DFT results

compound  space group  theory  calculated band gap with spin-orbit coupling [eV]
trigonal Nb$_2$CTeS  P3m1  DFT-HSE06  0.00
orthorhombic Cu$_2$SnO$_3$  Imm2  DFT-HSE06  0.00
orthorhombic CaAgSn$_2$  Cmcm  DFT-r2SCAN  0.00
orthorhombic Co$_2$Ni$_3$Ir  Cmmm  DFT-r2SCAN  0.00